With r²SCAN+rVV10, we obtain for a gain peak (mostly the symmetric N-H stretch of NH2 bonded to Si) in the infrared difference spectrum (after less before, reacting groups only, field normal to the surface, 20 cm-1 line width) of the step NH3(g) → NH2* + H* (at two bonded surface atoms (bare Si and bare Si)) on H-terminated Si(110) (apart from the reaction site) (cell area 1.3 nm²) (remark: the product may have lower forms) a harmonic frequency of 3501 1/cm.

With r²SCAN+rVV10, we obtain for the band of the C-C stretch of CH bonded to two C and Ru (mixed with the bend of CH bonded to two C and Ru; the lower in wavenumber of 2 such; 2 modes per cell) at the reacting site after the step O-H* + Ru(EtCp)(dmpd) → O-Ru(EtCp)* + Hdmpd (dmpd = 2,4-dimethylpentadienyl) on low-cristobalite SiO2(101) (single-silanol coverage: 4.9 nm⁻²) (cell area 1.6 nm²) (remark: such values missed their lab check in r2SCAN+rVV10; the product may have lower forms) an intensity-weighted band center in the harmonic approximation of 1386 1/cm.